With r2SCAN+rVV10//rev-vdW-DF2, we obtain for the reaction MoF5* + SiCl3* → MoF4* + SiCl3F* on tetragonal MoSi2(110) with a mixed Mo/Si termination (remark: this method puts whole depositions too far uphill) a reaction energy (each species adsorbed separately) of -1.06 eV.
Calculations on cation-codoped polar orthorhombic ZrO2 containing Al (6.25% of cation sites) and Ta (6.25% of cation sites) ((001) film, -2% biaxial strain, Zr28Al2Ta2O64 SQS cell, homogeneous polarization switching via Pbcm with O crossing the cation planes) with HSE06 on r2SCAN+rVV10 geometries (remark: not checked against measurements) yield a switching barrier of 138.1 meV per formula unit.